First-principles data

SiClF₂ adspecies on the Si-terminated (011) surface of PtSi (cell axes b < a < c) by optB88-vdW//rev-vdW-DF2 (remark: the same calculation in rev-vdW-DF2 missed its lab check) -> formation energy ΔEf with respect to gaseous HF, SiH₄, HCl and H₂ -4.42 eV
interstitial H near the interface of nitrided SiO2 on the polar faces of 4H-SiC, 1.5 Å into the amorphous SiO2 from interface 1, the Si face, (0001), of 4H-SiC against nitrided SiO2, bonded to 1 C at charge +2, bonded to 1 C at charge -1, Fermi level at the VBM of 4H-SiC, against H2 molecules by HISS (remark: one site in one model; includes a wider rearrangement of the stack; not checked against measurements) -> formation energy of the +2 charge state -2.85 eV, formation energy of the 0 charge state -1.05 eV, formation energy of the -1 charge state 2.22 eV
oxygen vacancy (V_O) close to the interface between amorphous HfO₂ and amorphous InGaZnO₄, 4.0 Å into the a-InGaZnO₄ layer from interface 1, bonded to 3 Ga, EF at EV(a-InGaZnO₄), reference: O₂ molecules by HISS (remark: one site in one model; not converged with the cell's size; not checked against measurements) -> formation energy of the +1 charge state 1.31 eV, formation energy of the 0 charge state 3.98 eV
CH2CHCC adsorbed on Cu(111) by r²SCAN+rVV10//rev-vdW-DF2 (remark: the same calculation in rev-vdW-DF2 missed its lab check) -> formation energy ΔEf with respect to gaseous CH₄ and H₂ 6.50 eV
CH₃CH₂CH₂C* on the Si-terminated hexagonal MoSi₂(10-11) surface by optB88-vdW//rev-vdW-DF2 (remark: the same calculation in rev-vdW-DF2 missed its lab check) -> formation energy ΔEf with respect to gaseous CH₄ and H₂ 2.66 eV
iridium complex Ir(cyclo-CCHCHCHCH)(CO)₂ adsorbed on the (111) face of Ir by RPBE//rev-vdW-DF2 (remark: the same calculation in rev-vdW-DF2 missed its lab check) -> formation energy relative to Ir(s), CH₄(g), H₂O(g) and H₂(g) 9.40 eV
CH3C(CH)O adsorbed on Si-terminated NiSi2(111) by optB88-vdW//rev-vdW-DF2 (remark: the same calculation in rev-vdW-DF2 missed its lab check) -> E_f [CH₄(g)/H₂O(g)/H₂(g) reference] 2.16 eV
RuO/Ru(0001) by r²SCAN+rVV10//rev-vdW-DF2 (remark: the same calculation in rev-vdW-DF2 missed its lab check) -> formation energy, ΔE_form, using solid Ru, H₂O gas and H₂ gas as references 1.30 eV
CH₃C(O)CC(CH₃)O/Mo(110) by optB88-vdW//rev-vdW-DF2 (remark: the same calculation in rev-vdW-DF2 missed its lab check) -> E_f [CH₄(g)/H₂O(g)/H₂(g) reference] 2.29 eV
SiFN(CH₃)₂ adspecies on the Si-terminated (011) surface of IrSi (cell axes b < a < c) by rev-vdW-DF2 (remark: this method missed its lab check) -> formation energy w.r.t. CH₄(g), NH₃(g), SiH₄(g), HF(g) and H₂(g) -2.15 eV
N₂_i molecule in a-In-Ga-Zn-O at an In:Ga:Zn atomic ratio of 1:4:1, relative to gas-phase N₂ with the Fermi level at the bottom of the conduction band, in the configuration beside a void that for defect charge 0 is molecular N₂, one nitrogen atom bonded to no metal and the other to indium at 2.48 Å by DD-PBE0 (remark: a learned potential made the glass; not checked against measurements; without dispersion; one site in one model) -> energy required to form the defect in charge state 0 1.69 eV
COH on the Si-terminated C49-TiSi₂(021) surface (a < c < b) by optB88-vdW//rev-vdW-DF2 (remark: the same calculation in rev-vdW-DF2 missed its lab check) -> E_f [CH₄(g)/H₂O(g)/H₂(g) reference] 1.88 eV